DFT results

GGA-PBE gives a two-dimensional (2D) nanosheet of PtSTe (remark: doubtful) a harmonic mean of the directional hole effective masses of 1.072 m_e.